Calculations on Fd-3m diamond containing 5.5×10²¹ cm⁻³ of substitutional N (3.12% of all C sites) (neutral impurities periodically arranged on sites of 3m symmetry, undoped crystal's r2SCAN cell dimensions, no spin-orbit interaction) with r²SCAN (remark: not checked against measurements) yield a shift on doping of the lowest level into which the conduction band edge splits (minority spin) of -0.444 eV, a spectral weight of the lowest level into which the conduction band edge splits (minority spin) of 69 %, a shift on doping of the second-lowest level into which the conduction band edge splits (minority spin) of 0.428 eV and a spectral weight of the second-lowest level into which the conduction band edge splits (minority spin) of 20 %. With r²SCAN, we obtain for InGaZnO₄:I (R3m, 6.25% substitution on the O site, [I] = 3.1×10²¹ cm⁻³) (Ga and Zn in different layers, q = 0 dopant with periodic images, nearest neighbors 1 Ga and 3 Zn, r2SCAN lattice of the undoped host, no SOC) (remark: not checked against measurements; the structure may be peculiar to so small a cell; its carriers are neither clearly free nor bound; the conduction band edge is ill-defined) a shift on doping of the lowest level into which the conduction band edge splits of -0.226 eV, a spectral weight of the lowest level into which the conduction band edge splits of 80 %, a shift on doping of the second-lowest level into which the conduction band edge splits of 2.234 eV and a spectral weight of the second-lowest level into which the conduction band edge splits of 9 %. Calculations on 4H-SiC (space group P6₃mc) in which Pb replaces 6.25% of the Si atoms (3.0×10²¹ cm⁻³) (neutral dopant in a periodic supercell, hexagonal site with 4 C neighbors, undoped r2SCAN lattice parameters, 3m site symmetry, without SOC) with HSE06 on r2SCAN geometries (remark: not checked against measurements; another form is close in energy, and other methods may prefer it) yield a shift on doping of the lowest level into which the conduction band edge splits of -0.148 eV, a spectral weight of the lowest level into which the conduction band edge splits of 21 %, a shift on doping of the second-lowest level into which the conduction band edge splits of 0.073 eV, a spectral weight of the second-lowest level into which the conduction band edge splits of 31 %, a shift on doping of the third-lowest level into which the conduction band edge splits of 0.377 eV and a spectral weight of the third-lowest level into which the conduction band edge splits of 29 %. With LAK on r2SCAN geometries, we obtain for F-43m 3C-SiC with 1.56% Be occupancy of the Si site (7.6×10²⁰ cm⁻³) (neutral impurities periodically arranged on sites of 3m symmetry, undoped crystal's r2SCAN cell dimensions, no spin-orbit interaction) (remark: not checked against measurements; another form is close in energy, and other methods may prefer it) a shift on doping of the lowest level into which the conduction band edge splits (minority spin) of 0.043 eV, a spectral weight of the lowest level into which the conduction band edge splits (minority spin) of 33 %, a shift on doping of the second-lowest level into which the conduction band edge splits (minority spin) of 0.084 eV and a spectral weight of the second-lowest level into which the conduction band edge splits (minority spin) of 66 %.